Computed values

amorphous indium gallium zinc oxide with an atomic ratio of In:Ga:Zn = 4:2:3, Ga atom (bonded to 5 O; 3.82 Å from the defect) at an O vacancy holding one H (charge +1; as H on metal; the missing O was bonded to 2 In and 1 Ga; nearest metals Ga at 1.6 Å, In at 2.1 Å, In at 2.9 Å, In at 3.1 Å and Ga at 3.2 Å)
functional: LAK on r2SCAN geometries
remark: such values missed their lab check; a learned potential made the glass
C_Q (e²qQ/h) of ⁷¹Ga: -19.2 MHz

Se-substituted InP (F-43m, P-site dopant fraction 6.25%, dopant concentration 1.2×10²¹ cm⁻³), regular array of uncharged dopant atoms, r2SCAN+rVV10-optimized cell of the undoped host, spin-orbit effects omitted
functional: r2SCAN meta-GGA
remark: the same calculation in HSE06 missed its lab check; the sampled k-points may miss some valleys
optical gap widening in a charged cell of the undoped host with as many extra electrons and a uniform positive background: 1.107 eV
optical mass of the pristine host at the same free-electron density with compensating jellium: 0.300 m_e
Drude plasma frequency of the pristine host with the same electron concentration and a uniform compensating background: 2.37 eV

Al2O3(0001) (α phase, clean surface), surface Al atom (bonded to 5 O; 1.5 Å below the adsorbate-free surface's top heavy atom) beside intact adsorbed hexafluoroacetylacetone (enol), areal coverage of 0.73 per square nanometer
functional: r2SCAN ΔSCF on r2SCAN+rVV10 geometries
remark: its lab check passed, but had no case like this; its calibration, in a metal, may not carry over; at best metastable, as a reacted form is lower; a bond of the surface opens
aluminum 2p3/2 ionisation energy referred to the adsorbate-free surface's vacuum level after calibration against a single measured line: 78.98 eV

orthorhombic TaRh2 (#62), r2SCAN-relaxed structure, b < a < c
functional: r2SCAN+SOC
vF (Fermi-surface average): 3.31 ×10⁵ m/s

amorphous InGaO_x (In/Ga = 1/5), O atom (bonded to 3 Ga at 1.82 to 2.32 Å), quenched, defect-free, sample ID 2
functional: r2SCAN meta-GGA
remark: such values missed their lab check; a learned potential made the glass
¹⁷O C_Q: 5.01 MHz
quadrupolar asymmetry: 0.36

an antiparallel bilayer of ZrSe2 sliding from AbC AcB to AbC BaC stacking, at +4% biaxial strain, sites lettered from the bottom, anions in capitals
functional: rev-vdW-DF2
remark: not checked against measurements; sensitive to the choice of valence shells
EDW (shear wall, FK model): 0.596 eV/nm
Frenkel-Kontorova tensile soliton energy: 0.891 eV/nm
Frenkel–Kontorova width of a tensile-type domain wall: 6.24 nm

β-Si3N4, Ge hopping between interstitial positions, path: the lowest for long-range travel along one line, charge 0
functional: DFT (PBEsol)
remark: not checked against measurements
lowest principal value of the elastic dipole difference, saddle point minus orientation-averaged ground state (positive = expansive): -2.1 eV
middle principal value of the elastic dipole difference between the transition state and the orientational average of the ground state, positive for expansion: 0.1 eV
largest eigenvalue of ΔPij = Pij(saddle) − ⟨Pij(ground state)⟩ averaged over orientations (positive for lattice expansion): 0.1 eV

amorphous InGaZnO4, O atom (bonded to 1 In, 1 Ga and 1 Zn; 3.55 Å from the defect) at an O vacancy holding two H (charge +2; as one H on metal and a hydroxyl; the missing O was bonded to 2 In and 1 Ga; nearest metals Ga at 1.8 Å, In at 2.1 Å, In at 3.0 Å, Ga at 3.7 Å and Ga at 3.7 Å)
functional: LAK on r2SCAN geometries
remark: such values missed their lab check; a learned potential made the glass
¹⁷O C_Q: 5.28 MHz

face-centered cubic Ir, N hopping between interstitial positions, path: the lowest for long-range travel
functional: DFT (PBEsol)
remark: this method missed its lab check
lowest principal value of the elastic dipole difference, saddle point minus orientation-averaged ground state (positive = expansive): -8.4 eV
middle principal value of the elastic dipole difference between the transition state and the orientational average of the ground state, positive for expansion: 6.0 eV
largest eigenvalue of ΔPij = Pij(saddle) − ⟨Pij(ground state)⟩ averaged over orientations (positive for lattice expansion): 6.0 eV

formation of Al(CH3CH(CH2)CH3)2* and Cl* from Al(CH3CH(CH2)CH3)2Cl* on the Al3Ta(110) slab terminated by Al atoms
functional: rev-vdW-DF2
remark: this method missed its lab check
ETS − E(gas-phase reactant): -1.37 eV

diamond cubic Si, Zn_{Si}-F_{i} associate, charge 0, spin 1/2, about Cs symmetry, nucleus: Si with 4 Si at 2.35 to 2.36 Å, 5.77 Å from the atom with the most spin
functional: DD-PBE0 on HSE06 geometries
remark: the isotropic part lacks core polarization
isotropic ²⁹Si hyperfine parameter A_iso: -9.49 MHz
²⁹Si anisotropic HFCC A_aniso (A∥ = A_iso + 2A_aniso): -1.89 MHz

clean (110) facet of W, reaction Mo(C6H6)2 → C12H11Mo* + H* (by C-H scission) at a full inhibitor layer of (dimethylamino)trimethylsilane (bound by SiMe3(NMe2) → SiC5H14N* + ½ H2; 2.0 per nm²), less one molecule per cell,, A = 1.48 nm², P = 10 Pa
functional: transition-state theory on rev-vdW-DF2//r2SCAN+rVV10
remark: not checked against measurements; with estimated vibrations
Arrhenius parameter Ea for the rate constant from the adsorbed state at 250 °C: 0.10 eV
log10 of the surface reaction rate constant relative to the adsorbed state, k in s⁻¹, T = 250 °C: 12.1
log10 of the reverse rate constant in s⁻¹ at 250 °C: 8.4

elementary step WCl* + H* → W* + HCl* on tetragonal WSi2(112) with Si termination
functional: r2SCAN+rVV10//rev-vdW-DF2
remark: this method puts whole depositions too far uphill
ΔE of reaction with adsorbates at infinite separation: 3.08 eV

adsorbed SiH4 on a fluorinated wz-ZnO (10-10) surface carrying 11.9 F atoms per nm², 0.75 intact molecules per nm²
functional: HSE06-D3//r2SCAN+rVV10
remark: not checked against measurements; the surface is metastable, as it has a lower form
adsorption energy E_ads (negative = exothermic): -0.34 eV

a free-standing (011) film of 8 cation layers cut from polar orthorhombic (Pca21) ZrO2, polar axis c, with 1 × (O replaced by N on the positive face and H⁺ added on the negative face) per 38 Å² cell
functional: HSE06 on r2SCAN+rVV10 geometries
remark: not checked against measurements; sensitive to the arrangement of H; the k-mesh can miss a band edge
ionization energy (IE) of the surface toward which the polarization points: 6.49 eV
ionization potential of the negatively polarized surface: 6.22 eV
electron affinity of the positive polar surface: 1.83 eV
E_vac − E_CBM at the negative polar face: 1.57 eV
calculated Eg (counting any surface states): 4.65 eV

amorphous Al2O3 on β-Ga2O3(-201), Ga atom (bonded to 6 O at 1.91 to 2.18 Å; 2.2 Å into the β-Ga2O3 from the interface) in a stack
functional: r2SCAN ΔSCF on HSE06 geometries
remark: atoms' shifts narrowly missed their lab check; one small model of the interface; the glass has partly ordered
Ga 2p BE shift vs. the mean BE inside β-Ga2O3: -0.05 eV

As occupying Si sites at the coincidence-lattice interface of tetragonal WSi2(110) against Ta-terminated TaN(0001) (WC structure), 1 solute per 0.71 nm², 4:9 surface unit cell match, twist angle 0.2°, TaN strain 3.1% and 2.3%
functional: r2SCAN meta-GGA
remark: this method missed its lab check; an idealized interface, with no sites tried inside the TaN; the host has moments that may be an artifact; the conductor would break within itself first
Rice-Wang strengthening energy per solute atom (positive = strengthening, negative = embrittling), solute remaining on the TaN surface: -2.42 eV
change in work of separation per unit area, solute on the TaN fracture surface: -0.55 J/m²

Ru(0001) bearing 1.0 terrace Cl per nm², etch step *RuO2Cl + *Cl → RuO2Cl2(g) (the Ru is an adatom, and takes Cl from the terrace), surface unit cell of 1.01 nm²
functional: rev-vdW-DF2//r2SCAN+rVV10
remark: not checked against measurements; a structure isn't fully relaxed
E_des (from the most stable adsorbed form found): 5.46 eV

Mo/o-Hf0.5Zr0.5O2/Mo stack in short circuit ((001)-oriented Pca2_1 film, (110)-oriented metal), 8 cation planes thick, ordered alloy, bcc Mo strained to fit the film, abrupt single-domain model, polarization counted from cubic fluorite, with 1/2 O added for each outermost cation at its top interface, at the bottom electrode
functional: PBEsol with a finer k-mesh on r2SCAN+rVV10 geometries
remark: the same calculation in r2SCAN+rVV10 missed its lab check; includes any change in the interface's bonding
n-type Schottky barrier for P away from the electrode relative to P toward it: 0.19 eV

amorphous HfO2 film surface with an areal OH density of 6.7/nm², MoO2Cl2 adsorbed on a full inhibitor layer of acetic acid (bound by AcOH + OH* → C2H3O2* + H2O; 6.7 per nm²), A = 1.19 nm², P = 10 Pa
functional: transition-state theory on HSE06-D3(BJ)//r2SCAN+rVV10
remark: not checked against measurements; one patch of a glass that a learned potential made; with estimated vibrations
log10(equilibrium coverage) of the molecularly adsorbed species at 400 °C, as a fraction of sites and with reactions neglected: -5.6

rutile GeO2 (P42/mnm), Zr on Ge's site, in its lowest form at each charge
functional: r2SCAN meta-GGA
remark: not checked against measurements
relaxation volume of the defect with charge 0: 10.9 Å³
dE_f/dε for biaxial strain in the (001) plane, tension positive, q = 0: -165 meV/%
slope of defect formation energy vs. axial tensile strain, uniaxial stress in the [100] direction, q = 0: -44 meV/%

the gas-phase dissociative electron attachment e⁻ + Hdmap → dmap + H⁻, parent molecule: 1-dimethylamino-2-propanol, dmap: 1-dimethylamino-2-propoxyl radical
functional: r2SCAN-D4//ωB97X-D3(BJ)
remark: not checked against measurements
thermodynamic energy threshold E_thr at 0 K: 3.36 eV

single K atom on freestanding pristine monolayer 1T-PtSe2
functional: RPBE on r2SCAN+rVV10 geometries
remark: not checked against measurements; may not be converged
penetration barrier through the sheet from the landing site: 4.32 eV

S substituting for Si at the coincidence interface of Si-terminated CoSi2(111) with two sheets of graphene, most stable site, one solute atom per 1.10 nm², matched at 3:7 surface cells, rotated by 10.9°, graphene strained by 0.1% and 0.1%
functional: r2SCAN+rVV10
remark: an idealized interface, with no sites tried inside the graphene
smallest S-Co spacing around the S solute: 2.20 angstrom
smallest S-Si spacing around the S solute: 2.74 angstrom
Bader charge of the S solute: -0.60 e
Voronoi cell volume of the S solute: 18.9 Å³

gaseous B(CF3)Cl2, name: dichloro(trifluoromethyl)borane
functional: ωB97M-V//ωB97X-D3(BJ)
B 2p character of the excess-electron orbital in the relaxed anion: 47 %
Cl 3p character of the excess-electron orbital in the relaxed anion: 20 %
B 2s character of the excess-electron orbital in the relaxed anion: 12 %
share of the attached electron's orbital in the relaxed anion not accounted for by the isolated atoms' occupied shells: 15 %
root-mean-square radius of the excess electron's orbital at the optimized anion geometry: 1.7 angstrom

cubic CaF2, Zn_{Ca} center
functional: HSE06 hybrid DFT
remark: the host's gap may be too narrow
transition level ε(0/2−) measured from the VBM: 7.64 eV
transition level ε(0/2−) measured down from the CBM: 1.81 eV

vapor-phase Os(OH)2 splitting into neutral Os(OH) and OH fragments
functional: r2SCAN-D4//ωB97X-D3(BJ)
remark: not checked against measurements; a ground state's spin is unsure
D_0: 4.36 eV

trigonal Ti6O (#163), r2SCAN-relaxed structure
functional: LAK + Boltzmann transport with a constant mean free path
remark: not checked against measurements
orbital MR (B ⊥ I, Bλ = 100 T nm, three-axis average): 2.8 %
orbital MR (B ⊥ I, Bλ = 1000 T nm, three-axis average): 48 %
longitudinal orbital MR ratio [ρ(B) − ρ(0)]/ρ(0) at Bℓ = 100 T nm, three-axis mean: 1.4 %
longitudinal orbital MR ratio [ρ(B) − ρ(0)]/ρ(0) at Bℓ = 1000 T nm, three-axis mean: 20 %

the reaction RhF6(g) + 2 (CH3)2NNH2(g) → Rh(s) + 2 CH3NCH2(g) + N2(g) + 6 HF(g)
functional: r2SCAN+rVV10//rev-vdW-DF2
remark: this method missed its lab check, putting depositions too far uphill
electronic energy change of the reaction, ΔE: -5.84 eV
reaction Gibbs energy at 200 °C with all gaseous species at partial pressures of 1 bar: -10.51 eV
reaction Gibbs energy at 300 °C with all gaseous species at partial pressures of 1 bar: -11.39 eV
reaction Gibbs energy at 400 °C with all gaseous species at partial pressures of 1 bar: -12.27 eV

a vacancy of Se beside a vacancy of Se in the same plane in free-standing monolayer 1T-HfSe2
functional: HSE06 hybrid DFT
remark: the spin is unsure; a carrier spreads over the cell; such sites, shapes and spins missed their lab check
total spin magnetisation (q = +2): 2 Bohr magnetons
total spin magnetisation (q = +1): 3 Bohr magnetons
total spin magnetisation (q = 0): 2 Bohr magnetons

reaction Se(SiH3)2(g) + e⁻ → Se(SiH3)⁻(g) + SiH3(g)
functional: r2SCAN-D4//ωB97X-D3(BJ)
remark: not checked against measurements
thermodynamic energy threshold E_thr at 0 K: 0.47 eV

Ga(H3SiO4)2(H2O)4⁺ (aq), octahedral, singlet, ligand bound by 2 O, protonated at O ×6; ligand, in any protonation state: silicate
functional: B3LYP-D4/C-PCM with 12 explicit outer waters
average Ga–O(ligand) bond length: 1.897 angstrom
Ga–water bond distance (avg.): 2.066 angstrom
number of solute–outer water hydrogen bonds with the solute as donor: 10
number of H-bonds accepted from outer-shell waters: 4